- bare CoSi2(111) slab whose topmost trilayer is Si–Co–Si, surface Co atom (bonded to 7 Si, and to As of the adsorbate; 0.4 Å below the adsorbate-free surface's top heavy atom) beside intact adsorbed AsH3, at a coverage of 0.91/nm²: r²SCAN on r²SCAN+rVV10 geometries Bader atomic charge q(Co) in the electronic ground state -0.81 e, Bader charge of Co with the core hole (hole charge included) -0.57 e
- the aqueous cleavage of the Ge-Te bond of GeH2(OH)-TeGeH3 (a cluster model of GeTe) by OH⁻, 3 further explicit waters, etchant at 1 mol/L, direct path with no adduct: r²SCAN-D4/SMD//B3LYP-D4 (remark: this method missed its lab check) effective activation Gibbs energy at 25 °C (maximum rise above the lowest preceding minimum, reactants included) 41.9 kJ mol⁻¹, log10 of the Eyring rate constant per bond (s⁻¹) at 25 °C and 1 M etchant 5.5
- HI on amorphous SiO2 with 4.1 OH/nm², intact molecule, surface coverage 0.69 nm^-2: rev-vdW-DF2//r²SCAN+rVV10 (remark: the same calculation in r2SCAN+rVV10 missed its lab check; one small patch, and a learned potential made the glass; the surface is metastable, as it has a lower form) adsorption energy (negative if bound) -0.41 eV
- F-terminated amorphous Al2O3 (7.2 F nm⁻²), surface Al atom (bonded to 4 O and F, and to F of the adsorbate; 1.8 Å below the adsorbate-free surface's top heavy atom) beside intact adsorbed NF3, at a coverage of 0.90/nm²: r²SCAN ΔSCF on r²SCAN+rVV10 geometries (remark: its lab check passed, but had no case like this; one small patch, and a learned potential made the glass; the surface is metastable, as it has a lower form; partly dissociated, with a bond stretched by over 18%; its calibration, in a metal, may not carry over; at best metastable, as a reacted form is lower) BE(Al 2p3/2) relative to E_vac of the surface prior to adsorption (single-line experimental calibration) 82.07 eV
- gaseous tBuNHNH2, name: tert-butylhydrazine: binary-encounter-Bethe (BEB) theory on Hartree-Fock orbitals with an ωB97M-V threshold (remark: not checked against measurements) E(σ_max) for electron-impact ionization 78 eV
- AlAs (aluminum arsenide), P replacing Al (P_{Al}), zero net charge: PBEsol (partly with r²SCAN force constants) + T-matrix and Boltzmann transport (remark: the same calculation in r2SCAN missed its lab check; from a small supercell, whose images affect the defect strongly; the force constants are rough) defect density required to reduce the lattice thermal conductivity by 10% at room temperature 1.8e+18 cm⁻³, defect density required to reduce the lattice thermal conductivity by 50% at room temperature 3.6e+19 cm⁻³
- Nb + Sb system (two neutral atoms in free space), pair energy minus the sum of the isolated-atom energies, lowest state found: scalar-relativistic ωB97M-V (remark: not checked against measurements) interatomic potential energy U(r) at r = 0.35 Å 8269.1 eV, interatomic potential energy U(r) at r = 0.4 Å 5669.8 eV, interatomic potential energy U(r) at r = 0.45 Å 4054.3 eV, interatomic potential energy U(r) at r = 0.5 Å 3008.6 eV, interatomic potential energy U(r) at r = 0.6 Å 1735.9 eV, interatomic potential energy U(r) at r = 0.7 Å 1016.2 eV
- rhombohedral LaNi2Si [R-3m]: r²SCAN + spin-orbit coupling (remark: not checked against measurements) a-axis Drude plasma energy squared 31.6 eV², cc component of the squared intraband plasma frequency, (ħω_p,cc)² 10.1 eV²
- H loss from SiHBr* to give SiBr* and H* on Si-terminated C49-TiSi2(021) (a axis shortest, b axis longest): optB88-vdW//rev-vdW-DF2 (remark: the same calculation in rev-vdW-DF2 missed its lab check) activation barrier relative to the adsorbed reactant 0.36 eV
- hydroxylated monoclinic HfO2(-111), with 2.3 terminal OH and 2.3 bridging OH per nm², surface Hf atom (bonded to 7 O; 1.9 Å below the surface's top heavy atom; one of 3 alike): r²SCAN on r²SCAN+rVV10 geometries Bader atomic charge q(Hf) in the electronic ground state 2.65 e, Bader charge of Hf with the core hole (hole charge included) 2.79 e
- orthorhombic NiSi (nickel monosilicide) [Pnma], Al_Si–O_Ni pair with O off-center, MnP structure, 96-atom host supercell: r²SCAN (remark: not checked against measurements; may include binding to the vacancy beside O) binding energy of the lowest-energy configuration found (positive = attractive) 0.671 eV
- the transition state of the gas-phase abstraction Ru(cymene)(tmm) + CH3 → Ru(cyclo[C(C(CH3)2)CHCHC(CH3)CHCH])(tmm) + CH4, doublet path; cymene: p-cymene, tmm: trimethylenemethane: ωB97X-D3(BJ) breaking C–H bond length 1.28 angstrom, MBO(C–H) for the breaking bond 0.51, C-H distance (forming bond) 1.42 angstrom, Mayer bond order of the incipient C···H bond 0.53
- orthorhombic Al6Re [Cmcm], (110)-oriented single crystal, current direction [1-10], completely diffuse boundary scattering at the surfaces: r²SCAN + a Boltzmann size-effect model (remark: not checked against measurements; its bulk resistivity comes from a calculation that missed its lab check) film resistivity ρ at t = 5 nm, T = 295 K 102 μΩ-cm, film resistivity ρ at t = 10 nm, T = 295 K 83.8 μΩ-cm, film resistivity ρ at t = 20 nm, T = 295 K 74.4 μΩ-cm
- Cr + Ta system (two neutral atoms in free space), pair energy minus the sum of the isolated-atom energies, lowest state found: scalar-relativistic ωB97M-V (remark: not checked against measurements) interatomic potential energy U(r) at r = 0.7 Å 650.6 eV, interatomic potential energy U(r) at r = 0.8 Å 363.4 eV, interatomic potential energy U(r) at r = 0.9 Å 207.1 eV
- the gas-phase ion-pair formation e⁻ + BBr3 → BBr2⁺ + Br⁻ + e⁻: ωB97M-V//ωB97X-D3(BJ) (remark: not checked against measurements) thermochemical reaction threshold ΔE(0 K) 8.03 eV
- indium zinc oxide (amorphous, 5 In per 1 Zn), O atom (of those within 4 Å) whose 1s level changes most at interstitial H (charge -1): LAK ΔSCF on r²SCAN geometries (remark: not checked against measurements; a learned potential made the glass; without the cell's charged background, about 0.2 eV higher per unit of positive charge; some sites include a lasting rearrangement of the glass; most sites probably have a lower form) O 1s ⟨ΔE_b⟩ over 8 sites (zero at the mean O binding energy of the film without defects) -0.26 eV, minimum ΔE_B(O 1s) over 8 sites, referenced to the mean for O in the defect-free film -0.66 eV, highest of 8 site-resolved oxygen 1s binding-energy shifts, with the oxygen mean in the defect-free film taken as zero 0.17 eV, mean O 1s core-level binding-energy shift over the 3 sites bonded to 3 In (relative to the O mean in the defect-free film) -0.50 eV, O 1s core-level shift (CLS) from the mean O 1s binding energy of the defect-free film, averaged over the 3 sites with 3 In and 1 Zn nearest neighbours -0.22 eV
- monoclinic HfZrO4 (HZO) [Pc], Si–H complex (Si_{Hf}–H_{i}), polar orthorhombic phase, Hf and Zr in alternate (001) planes, charge +1, atom: O with 1 Hf at 2.01 Å and 2 Zr at 2.03 to 2.13 Å, 1.9 Å from the defect: HSE06 ΔSCF on r²SCAN geometries (remark: such values missed their lab check) oxygen 1s core-electron binding energy minus its value at the same site in the defect-free lattice -0.40 eV, O 1s BE shift referenced to the mean over O sites in the pristine host -0.16 eV
- bond scission in SiCl2CH3* yielding SiClCH3* + Cl* on hexagonal MoSi2(10-11) terminated by Si atoms: optB88-vdW//rev-vdW-DF2 (remark: the same calculation in rev-vdW-DF2 missed its lab check) activation barrier relative to the adsorbed reactant 0.24 eV
- CuAu-I ordered InGaAs2, Si–vacancy complex (Si_{In}–V_{Ga}), alloy with ordered site occupancies, energetically preferred defect structure taken separately for each charge: DD-r²SCAN (remark: not checked against measurements) ε(2−/−) − E_v 0.38 eV, linear pressure coefficient of ε(-1/-2) − E_VBM -6 meV/GPa, shift per unit pressure of the (-1/-2) trap depth measured from the conduction band edge, E_C − E_T 105 meV/GPa
- gas-phase dissociative ionization e⁻ + Nb(NtBu)F2 → NbF2 + NtBu⁺ (rearranged) + 2 e⁻: r²SCAN-D4//ωB97X-D3(BJ) (remark: not checked against measurements) thermochemical reaction threshold ΔE(0 K) 11.01 eV
- indium gallium oxide (amorphous, 1 In per 1 Ga), O atom (bonded to 2 In and 1 Ga; 3.44 Å from the defect) at interstitial H (charge -1; as H on metal; nearest metals In at 1.8 Å, Ga at 2.3 Å, Ga at 2.9 Å, In at 3.0 Å and Ga at 3.2 Å): r²SCAN (remark: not checked against measurements; a learned potential made the glass; usually not the lowest form at this charge; without the cell's charged background, about 0.2 eV higher per unit of positive charge; with the core hole its sign may differ) O 1s binding energy shift in the initial-state approximation, relative to the O mean in the pristine film -0.19 eV, O 1s binding energy shift in the initial-state approximation, relative to the same atom without the defect -0.08 eV
- amorphous solid ScAl, melt-quenched, static structure: LDA + Kubo-Greenwood on PBEsol geometries (remark: the same calculation in r2SCAN missed its lab check on glasses; not fully relaxed; a learned potential made the glass) residual resistivity 178 μΩ-cm
- the gas-phase reaction TiCp2Et2 → TiCp2Et + Et: CCSD(T)//PBE0-D3(BJ) BDE_298 179.4 kJ mol⁻¹
- the reaction Al(CH3)(Cp)* → Al(CH3)* + (Cp)* on Al-terminated θ-CuAl2(001): RPBE//rev-vdW-DF2 (remark: a bond is so stretched that an adsorbate may be little more than its pieces; the top lies below the separated reactants or products) activation barrier relative to the adsorbed reactant -0.01 eV
- gaseous Sc(acac)3, 10 Pa in 100 Pa of N2, acac: acetylacetonate: unimolecular rate theory on ωB97M-V//PBE0-D3(BJ) (remark: this method missed its lab check on main-group rates) common logarithm of the upper bound to the total one-step unimolecular thermal decomposition rate in s⁻¹ at 100 °C -21.5, common logarithm of the upper bound to the total one-step unimolecular thermal decomposition rate in s⁻¹ at 200 °C -12.7, common logarithm of the upper bound to the total one-step unimolecular thermal decomposition rate in s⁻¹ at 300 °C -7.0, common logarithm of the upper bound to the total one-step unimolecular thermal decomposition rate in s⁻¹ at 400 °C -3.0, temperature giving an upper bound of 0.01 s⁻¹ on the total first-order rate constant for one-step unimolecular decomposition 430 °C
- cleavage of the Si–C bond in SiF3-CH3, a molecular model of low-k organosilicate glass, by the F⁻ ion in water, no further explicit waters, etchant at 1 mol/L, associative path: ωB97M-V/SMD//B3LYP-D4 (remark: this method missed its lab check; the change with temperature is unreliable; rough, as its top isn't a saddle; B3LYP-D4 and ωB97M-V disagree, so the saddle may be misplaced; with so few waters the separated reactants lie too high, so the etchant seems too reactive) effective activation Gibbs energy at 80 °C (maximum rise above the lowest preceding minimum, reactants included) 244.1 kJ mol⁻¹, log10 of the Eyring rate constant per bond (s⁻¹) at 80 °C and 1 M etchant -23.2
- Mo5SiB2 [I4/mcm], r2SCAN structure: PBEsol + Boltzmann transport with a constant mean free path (remark: the same calculation in r2SCAN missed its lab check) Hall carrier concentration n_H at 295 K (from the magnitude of the mean R_H) 11.7 ×10²² cm⁻³, Hall mobility μ_H at 295 K per nanometer of mean free path 0.529 cm²/Vs
- H2O* + Cl* → HCl* + OH* on Rh(111) predosed to 6.0 Cl per nm², in-plane cell area 1.01 nm²: optB88-vdW//rev-vdW-DF2 (remark: the same calculation in rev-vdW-DF2 missed its lab check on clean surfaces' barriers; the barrier may be too high, as the path starts above the reactants' lowest state; the clean surface's value is doubtful) ΔE_TS relative to the clean surface (gas-phase reference for both) 0.40 eV
- p(2×2) asymmetric-dimer structure of clean Si0.5Ge0.5(100), reaction Ge2H6 → GeH2* + H* + GeH3* (in which further bonds part too), lateral cell area 1.22 nm², under 10 Pa of gas: transition-state theory on rev-vdW-DF2//r²SCAN+rVV10 (remark: this method missed its lab check on sticking probabilities; a lower path may exist; one random arrangement of the alloy; with estimated vibrations) log10 of the first-order rate constant for reaction of the adsorbed species, in s⁻¹, at 250 °C 5.4
- binding of SO4²⁻ to [Ru(H2O)6]²⁺ yielding [Ru(SO4)(H2O)5] + H2O in aqueous solution, ligand, in any protonation state: sulfate: ωB97M-V/SMD//B3LYP-D4 with 12 explicit outer waters (remark: this method missed its lab check; the method's mean absolute error on like measurements is 1.8 log units; a structure keeps a stray imaginary mode) binding constant expressed as log10 K at 25 °C 4.0, standard Gibbs energy of reaction (Δ_rG°) at 25 °C -22.7 kJ mol⁻¹
- Si (silicon), Al interstitial (Al_{i}), M_tot = 1 μ_B at q = +2, M_tot = 0 μ_B at q = +1: HSE mass-weighted atomic displacement between the relaxed +2 and +1 charge states 0.28 amu^½ Å, largest shift in atomic position between the relaxed +2 and +1 charge states 0.01 angstrom
- H3O⁺-promoted hydrolysis of the Si–N bond of the Si3N4 model cluster SiF3-NH2 in water, associative attack at 1 molar etchant, with 3 more water molecules included explicitly: PBE0-D3(BJ)/SMD//B3LYP-D4 (remark: this method missed its lab check; in ωB97M-V/SMD it lies below a neighboring minimum, so is no barrier from that side; probably too high, as the hydronium must stay beside the bond) relative Gibbs energy of TS2 (hydrogen transfer, 25 °C, separated reactants as zero) 28.1 kJ mol⁻¹